Calculated properties

With collision-limit rate theory on r2SCAN-D4//ωB97X-D3(BJ), we obtain for the gas-phase protolysis SnCl2 + CH3OH → Sn(CH3O)Cl + HCl (remark: the same calculation in ωB97M-V missed its lab check on rates; no saddle was found, and the real rate may be far lower) a log10 k∞ at 100 °C (upper limit, k∞ in cm³ molecule⁻¹ s⁻¹) of -16.9, a log10 k∞ at 200 °C (upper limit, k∞ in cm³ molecule⁻¹ s⁻¹) of -15.4, a log10 k∞ at 300 °C (upper limit, k∞ in cm³ molecule⁻¹ s⁻¹) of -14.5 and a log10 k∞ at 400 °C (upper limit, k∞ in cm³ molecule⁻¹ s⁻¹) of -13.8.

With collision theory for hard spheres 5 Å across, we obtain for the gas-phase oxidative addition Ru(dmbd)(CO)2 + SiH4 → RuH(SiH3)(dmbd)(CO)2 (dmbd: 2,3-dimethylbutadiene) (remark: not checked against measurements; no saddle was found, and the real rate may be far lower; may be far slower at low pressure) a log10 k∞ at 100 °C (upper limit, k∞ in cm³ molecule⁻¹ s⁻¹) of -9.4, a log10 k∞ at 200 °C (upper limit, k∞ in cm³ molecule⁻¹ s⁻¹) of -9.3, a log10 k∞ at 300 °C (upper limit, k∞ in cm³ molecule⁻¹ s⁻¹) of -9.3 and a log10 k∞ at 400 °C (upper limit, k∞ in cm³ molecule⁻¹ s⁻¹) of -9.3.

Calculations on the metathesis reaction Hf(CH3O)4 + Al(CH3)3 → Hf(CH3O)3(CH3) + Al(CH3O)(CH3)2 in the gas phase with collision-limit rate theory on PW6B95-D3(BJ)//ωB97X-D3(BJ) (remark: not checked against measurements; no saddle was found, and the real rate may be far lower; one step's saddle wasn't found in DFT; the pair may be trapped as a complex) yield a log10 k∞ at 100 °C (upper limit, k∞ in cm³ molecule⁻¹ s⁻¹) of -12.2, a log10 k∞ at 200 °C (upper limit, k∞ in cm³ molecule⁻¹ s⁻¹) of -11.3, a log10 k∞ at 300 °C (upper limit, k∞ in cm³ molecule⁻¹ s⁻¹) of -10.7 and a log10 k∞ at 400 °C (upper limit, k∞ in cm³ molecule⁻¹ s⁻¹) of -10.3.

With collision-limit rate theory on r2SCAN-D4//ωB97X-D3(BJ), we obtain for the SiH(CH3)2 + HBr abstraction channel of the gas-phase Br + SiH2(CH3)2 reaction (remark: no saddle was found, and the real rate may be far lower) a log10 k∞ at 100 °C (upper limit, k∞ in cm³ molecule⁻¹ s⁻¹) of -9.5, a log10 k∞ at 200 °C (upper limit, k∞ in cm³ molecule⁻¹ s⁻¹) of -9.4, a log10 k∞ at 300 °C (upper limit, k∞ in cm³ molecule⁻¹ s⁻¹) of -9.4 and a log10 k∞ at 400 °C (upper limit, k∞ in cm³ molecule⁻¹ s⁻¹) of -9.3.

With collision theory for hard spheres 5 Å across, we obtain for the gas-phase oxidative addition Ru(PhEt) + HCl → RuH(PhEt)Cl (PhEt: ethylbenzene) (remark: not checked against measurements; no saddle was found, and the real rate may be far lower; needs a change of spin, so may be far slower; may be far slower at low pressure) a decadic logarithm of an upper limit on the high-pressure rate constant k∞ (cm³ molecule⁻¹ s⁻¹) on the singlet potential energy surface at 100 °C of -9.4, a decadic logarithm of an upper limit on the high-pressure rate constant k∞ (cm³ molecule⁻¹ s⁻¹) on the singlet potential energy surface at 200 °C of -9.4, a decadic logarithm of an upper limit on the high-pressure rate constant k∞ (cm³ molecule⁻¹ s⁻¹) on the singlet potential energy surface at 300 °C of -9.3 and a decadic logarithm of an upper limit on the high-pressure rate constant k∞ (cm³ molecule⁻¹ s⁻¹) on the singlet potential energy surface at 400 °C of -9.3.

Calculations on the gas-phase conversion of ScBr3 to ScBr2Cl via protonolysis by HCl with release of HBr with collision-limit rate theory on ωB97M-V//ωB97X-D3(BJ) (remark: this method missed its lab check on rates; no saddle was found, and the real rate may be far lower) yield a log10 k∞ at 100 °C (upper limit, k∞ in cm³ molecule⁻¹ s⁻¹) of -9.5, a log10 k∞ at 200 °C (upper limit, k∞ in cm³ molecule⁻¹ s⁻¹) of -9.5, a log10 k∞ at 300 °C (upper limit, k∞ in cm³ molecule⁻¹ s⁻¹) of -9.4 and a log10 k∞ at 400 °C (upper limit, k∞ in cm³ molecule⁻¹ s⁻¹) of -9.4.

Calculations on the metathesis reaction RuCl4 + AlH3 → RuHCl3 + AlH2Cl in the gas phase with collision theory for hard spheres 5 Å across (remark: not checked against measurements; no saddle was found, and the real rate may be far lower; the pair may be trapped as a complex) yield a log10 k∞ at 100 °C (upper limit, k∞ in cm³ molecule⁻¹ s⁻¹) of -9.4, a log10 k∞ at 200 °C (upper limit, k∞ in cm³ molecule⁻¹ s⁻¹) of -9.3, a log10 k∞ at 300 °C (upper limit, k∞ in cm³ molecule⁻¹ s⁻¹) of -9.3 and a log10 k∞ at 400 °C (upper limit, k∞ in cm³ molecule⁻¹ s⁻¹) of -9.2.

With collision-limit rate theory on PBE0-D3(BJ)//ωB97X-D3(BJ), we obtain for the gas-phase ligand exchange CoCp(CO)2 + AlH3 → CoH(CO)2 + AlH2Cp (remark: not checked against measurements; no saddle was found, and the real rate may be far lower; one step's saddle wasn't found in DFT; needs a change of spin, so may be far slower) a log10 k (upper bound, k in cm³ molecule⁻¹ s⁻¹, triplet path, high-pressure limit, 100 °C) of -22.2, a log10 k (upper bound, k in cm³ molecule⁻¹ s⁻¹, triplet path, high-pressure limit, 200 °C) of -18.7, a log10 k (upper bound, k in cm³ molecule⁻¹ s⁻¹, triplet path, high-pressure limit, 300 °C) of -16.4 and a log10 k (upper bound, k in cm³ molecule⁻¹ s⁻¹, triplet path, high-pressure limit, 400 °C) of -14.8.